Relaxed structures from a DFT study of C on O's site next to Cl on O's site in ZrO2 (P21/c); on the O site with 4 Zr at a mean 2.21 Å and the O site with 3 Zr at a mean 2.09 Å

They can include metastable forms, forms that only their symmetry keeps from distorting, and reference structures, such as a clean host or a free molecule. Many lattices were held, and may come from another functional. Learned potentials proposed many of the starting structures, and made any amorphous part.

A supercell with the defect (1 C, 1 Cl, 94 O and 48 Zr atoms, net moment 1 μB), relaxed in HSE06:
144
Lattice="-4.2917 -10.4497 -5.2508 4.2917 -10.4497 5.2508 -11.1685 5.2249 5.2802" pbc="T T T"
Zr -3.379 -10.252 -3.726
O -4.958 -9.115 -2.748
O -4.511 -11.793 -2.512
O -4.505 -6.581 -2.493
O -2.606 -14.782 -1.842
O -7.785 -9.581 -1.821
O -2.637 -9.569 -1.841
O -2.668 -4.373 -1.811
Zr -6.078 -10.646 -1.531
Zr -6.075 -5.448 -1.51
Zr -3.809 -13.275 -1.117
Zr -3.846 -8.078 -1.094
Zr -9.036 -8.019 -1.082
O -2.094 -17.415 -0.806
O -7.246 -12.178 -0.816
O -2.098 -12.162 -0.794
O -7.261 -6.957 -0.81
O -2.124 -6.993 -0.792
O -0.223 -19.66 -0.12
O -5.367 -14.396 -0.141
O -0.236 -14.423 -0.106
O -10.557 -9.289 -0.056
O -5.395 -9.178 -0.111
O -0.235 -9.192 -0.126
O -5.394 -3.956 -0.105
O -0.371 -4.04 -0.104
O -4.917 -11.701 0.117
C -10.202 -6.475 0.097
O -4.939 -6.496 0.134
O -3.035 -13.936 0.774
O -8.219 -8.737 0.802
O -3.057 -8.735 0.808
O -13.348 -3.525 0.811
O -8.184 -3.47 0.811
O -3.093 -3.481 0.831
Zr -1.333 -18.081 1.102
Zr -6.484 -12.795 1.066
Zr -1.338 -12.828 1.112
Zr -6.527 -7.612 1.104
Zr -1.341 -7.623 1.106
Zr -11.642 -2.381 1.101
Zr -6.471 -2.38 1.133
Zr -1.382 -2.389 1.131
Zr -11.62 -7.682 1.274
Zr -4.19 -15.458 1.473
Zr 0.874 -15.46 1.533
Zr -9.387 -10.253 1.536
Zr -4.248 -10.219 1.546
Zr 0.909 -10.234 1.526
Zr -9.427 -4.971 1.518
Zr -4.261 -5.015 1.542
Zr 0.914 -5.026 1.528
Zr -4.261 0.247 1.558
O -2.488 -16.537 1.8
O -7.658 -11.319 1.83
O -7.703 -6.107 1.84
O -2.528 -6.104 1.813
O -7.68 -0.864 1.832
O -2.539 -0.873 1.814
O -2.533 -11.338 1.851
O -12.876 -6.168 1.852
O -0.675 -14.32 2.516
O -5.715 -14.234 2.456
O -5.812 -9.086 2.521
O -0.658 -9.106 2.51
O -10.992 -3.903 2.503
O -5.817 -3.875 2.528
O -0.654 -3.883 2.504
O -5.84 1.372 2.534
O -10.947 -9.151 2.582
O -5.284 -16.967 2.652
O -0.2 -6.576 2.729
O -10.545 -1.384 2.745
O -10.506 -11.816 2.776
O -0.199 -11.787 2.766
O -5.341 -11.747 2.758
O -10.528 -6.599 2.834
O -5.368 -6.559 2.762
O -5.374 -1.334 2.776
O -3.48 -14.771 3.42
O -8.623 -9.552 3.44
O 1.666 -9.576 3.435
O -3.496 -4.351 3.449
O -8.606 -14.818 3.459
O -3.488 -9.56 3.456
O -8.656 -4.341 3.455
O -8.796 0.751 3.495
Zr -6.705 -15.609 3.622
Zr -6.912 -10.646 3.745
Zr -1.743 -10.638 3.739
Zr -6.939 -5.441 3.737
Zr -1.768 -5.439 3.717
Zr -12.145 -0.305 3.731
Zr -12.069 -10.695 3.762
Zr -12.083 -5.447 3.755
Zr -6.961 -0.238 3.767
Cl -7.889 3.206 4.045
Zr -9.817 -13.305 4.179
Zr 0.464 -13.287 4.162
Zr -4.59 -13.195 4.156
Zr -9.824 -8.077 4.208
Zr 0.477 -8.054 4.152
Zr -4.676 -8.041 4.167
Zr -9.841 -2.844 4.173
Zr -4.688 -2.83 4.168
Zr -10.128 2.235 4.161
O 2.208 -12.21 4.44
O -2.935 -6.979 4.422
O -8.118 -12.161 4.462
O -2.916 -12.136 4.484
O -8.119 -6.945 4.487
O -8.109 -1.764 4.475
O -6.194 -14.227 5.099
O -1.093 -9.16 5.147
O -6.249 -9.151 5.153
O -6.243 -3.971 5.152
O -0.604 -6.48 5.322
O -10.941 -11.74 5.401
O -5.778 -11.659 5.382
O -0.616 -11.703 5.395
O -10.945 -6.499 5.426
O -5.779 -6.485 5.39
O -10.946 -1.297 5.385
O -5.785 -1.317 5.398
O -10.943 3.902 5.383
O -9.153 1.722 6.021
O -9.078 -8.735 6.091
O -3.939 -8.668 6.118
O 1.23 -8.712 6.058
O -9.077 -3.508 6.085
O -3.933 -3.441 6.076
Zr -2.189 -7.573 6.347
Zr -7.358 -7.612 6.357
Zr -7.346 -2.418 6.382
Zr -5.103 -10.225 6.798
Zr -5.071 -5.004 6.772
O -3.273 -5.934 6.926
O -8.594 -11.37 7.098
O -8.546 -6.109 7.1
O -8.535 -0.898 7.101
O -6.779 -9.158 7.771
O -6.653 -3.907 7.789
O -6.237 -6.631 8.014
Zr -7.791 -5.455 8.995
